Calculated properties

crystal, space group, case, observed, method, remark, result
Br5 Fr1 K4, No. 71, -, -, DFT (PBEsol), -, GH 7.09 GPa; VRH Young's modulus 18.23 GPa; ν_VRH 0.286; longitudinal sound speed in the polycrystalline material 2.646 km s⁻¹; S-wave velocity of the polycrystalline material 1.449 km s⁻¹
yttrium monoaluminate (YAlO3), No. 26, -, "YAlO3 (perovskite, Pnma): density = 5.37 g/cm³ (single crystal)", DFT (r2SCAN), -, unit-cell parameter a 3.470 Å; lattice parameter b 5.696 Å; lattice constant c 5.534 Å; crystal density 4.975 g/cm3; mean nearest-neighbour distance 1.915 Å
ordered Mo0.5W0.5SeTe, No. 156, -, -, MS-PBEl, doubtful: it includes the strain energy of another functional's geometry, ΔHf -0.34 eV per atom
TlCdFBr2, P21/m, +0.5% biaxial strain in the (001) plane, -, TASK, -, computed lowest direct band-gap energy E_dir 4.938 eV
N1 Ti1 Zr1, No. 65, -, -, HISS, -, computed bandgap 0.00 eV
Cu2 In1 Rh3, No. 123, lattice fixed to that of Rh3Zn2In, -, DFT (r2SCAN), -, density of states within about 0.2 eV of the Fermi energy 0.826 states/eV per atom; DOS spin polarization near EF -45.52 %; maximum local spin moment 0.954 μ_B; directionally averaged bare plasma frequency 4.945 eV; ab-plane unscreened plasma frequency 5.104 eV; Drude plasma energy ħω_p along the c axis 4.609 eV
Br6 Cs1 V1, No. 12, -, -, hybrid DFT (HSE06), doubtful, electron effective mass m* 2.05 m₀
chalcopyrite magnesium silicon diphosphide, -, -, "a = 5.718 Å (chalcopyrite, 298 K), density = 2.296 g/cm³ (chalcopyrite, X-ray)", DFT (r2SCAN), -, unit-cell parameter a 5.713 Å; lattice constant c 10.18 Å; crystal density 2.284 g/cm3; mean nearest-neighbour distance 2.323 Å; shortest P–neighbor distance in the first coordination shell 2.250 Å; first-shell P bond distance (max.) 2.250 Å
Co1 Mn3, No. 221, -, -, LAK, doubtful, ⟨vF⟩ 3.055 10⁵ m/s
Ga6PAs5, P3m1, -, -, DFT (PBEsol), -, volume per atom 22.2 Å³/atom
Ge1 Nb1 Sc1, No. 129, -, -, DFT (PBEsol), -, density of states within about 0.2 eV of the Fermi energy 1.035 states/eV per atom; directionally averaged bare plasma frequency 3.727 eV; ab-plane unscreened plasma frequency 3.767 eV; Drude plasma energy ħω_p along the c axis 3.645 eV; ρ × λ (directional average) 11.09 10⁻¹⁶ Ω m²; basal-plane ρλ 11.57 10⁻¹⁶ Ω m²
Br5 Mo1 O1 Rb2, No. 107, -, -, DFT (r2SCAN), -, total magnetic moment per atom 0.11 μB per atom
Al2 F6 Pd1, No. 225, -, -, mBJ, -, electron effective mass m* 2.63 m₀
Al2 C2 Mo1 Nb3, No. 156, -, -, DFT (r2SCAN), -, room-temperature resistivity 19.8 micro-ohm cm
HfTiB4, P6/mmm, 1 + 1 superlattice, -, TPSS, -, computed bandgap 0.00 eV
Bi1 S4 Sb3 Te2, No. 8, -1% uniaxial deformation along [010], -, rVV10, -, ΔE vs. the undeformed cell 0.584 meV atom⁻¹; stress along the uniaxial loading direction (positive for tension) -0.666 GPa
CdGePBi, I212121, -, -, DFT (LDA), -, volume per atom 26.6 Å³/atom
chalcopyrite ZnGeSb2, -, (001) in-plane biaxial strain of +3%, -, DFT (PBEsol), without LO-TO splitting, highest phonon wavenumber at q = 0 (without LO–TO splitting) 216 cm⁻¹
S1 Se7 W1 Zr3, No. 6, -, -, DFT (r2SCAN), -, density of states within about 0.4 eV of the Fermi energy 0.356 states/eV per atom
Cu1 Li1, No. 221, -, -, MS2, doubtful, ⟨vF⟩ 9.270 10⁵ m/s
Co1 Mn2 Zn1, No. 99, under 2.5 GPa, -, hybrid DFT (HSE06), without LO-TO splitting, highest phonon wavenumber at q = 0 (without LO–TO splitting) 248 cm⁻¹
ordered BaTeSe0.5S0.5, No. 1, -, -, WC, doubtful: it includes the strain energy of another functional's geometry, ΔHf -1.26 eV per atom
ordered In0.5Al0.5P0.5As0.5, No. 156, -, -, GLLB-SC, -, computed lowest direct band-gap energy E_dir 2.196 eV
lead disulfide (PbS2), No. 140, +3.6% axial strain along [100] at fixed cross-section, -, hybrid DFT (HSE06), -, computed bandgap 0.53 eV